rhombohedral CsK2Au3Bi2 (space group R-3m, No. 166); optPBE-vdW; computed band gap 0.96 eV
BeHF (space group I212121); B1WC; computed band gap 7.61 eV
tetragonal HfZrO4 (space group P-421m, No. 113); DD-RSH-CAM; computed band gap 6.63 eV
half-Heusler TiPtGe (space group F-43m, No. 216); AM05; computed band gap 0.88 eV
trigonal Zn2STe (space group P3m1, No. 156), +3% uniaxial strain along [0001], other dimensions held; DFT-r2SCAN; computed band gap 0.60 eV [lab value: unstrained ZnS0.5Te0.5 (alloy): band gap = 2.36 eV]
LaScTa2O8 (space group C2), -2% biaxial strain in the (100) plane; DFT-PBEsol; computed band gap 3.68 eV
tetragonal AgLiHgSiS4 (space group I-4, No. 82); DFT-HSE06; computed band gap 2.17 eV
monoclinic K3Na3O2S (space group Cm, No. 8); DFT-HSE06; computed band gap 2.31 eV
orthorhombic BaSi6N8O (space group Imm2, No. 44), -2.4% biaxial strain in the (001) plane; B3LYP; computed band gap 6.12 eV
hexagonal PCl3 (space group P63, No. 173); PBEsol+D3(BJ); computed band gap 3.37 eV
W2Mo2Si7Ge (space group I4mm), at 1.5 GPa; HISS+SOC; computed band gap 0.00 eV
rhombohedral MgCd2ZnSe4 (space group R3m, No. 160); WC; computed band gap 0.90 eV
hexagonal La3RhAl3Sn2 (space group P-62m, No. 189); PBEsol+SOC; computed band gap 0.00 eV
cubic BaNa2Mg (space group Fm-3m, No. 225), on the lattice of BaCa2Mg; LDA+SOC; computed band gap 0.00 eV
rhombohedral CdB2GeO6 (space group R-3, No. 148); DFT-HSE06; computed band gap 5.41 eV
In5P4Sb (space group I-4); DFT-HSE06; computed band gap 1.08 eV